According to r2SCAN+U, TiVO4 in Amm2, no. 38 has a volume of 10 Å3/atom.
According to r2SCAN+rVV10, In2WO5(O2) in P21/c, no. 14 has a volume of 12 Å3/atom.
At the r²SCAN level, BaGeO2(SO4) in P-1 shows a volume of 15 Å3/atom.
According to r2SCAN+rVV10, AgSbTeSe in P3m1, no. 156 has a volume of 28 Å3/atom.
According to r²SCAN, ZnSiO2 in P1, no. 1 has a volume of 15 Å3/atom.
At the r²SCAN level, W2NiCu in P1, no. 1 shows a volume of 13 Å3/atom.
At the r²SCAN level, CaNiAu5As3 in Pm, no. 6 shows a volume of 19 Å3/atom.
According to r2SCAN+rVV10, Hf2Si3Bi2 in Cmcm has a volume of 21 Å3/atom.